Within rVV10, Nb2CdCl6 [C2/m, No. 12] is found to have a ⟨d⟩ from the Nb site to its 6 NNs of 2.559 angstrom.
BiNbO4 [Cm] was studied in r2SCAN meta-GGA, where its ⟨d⟩ from the Nb site to its 6 NNs equals 2.013 angstrom.
LiNbF6 [C2/m, No. 12] was studied in r2SCAN meta-GGA, where its ⟨d⟩ from the Nb site to its 6 NNs equals 1.904 angstrom.
Within r2SCAN meta-GGA, HfNbSi2O7 [C2, No. 5] is found to have a ⟨d⟩ from the Nb site to its 6 NNs of 2.179 angstrom.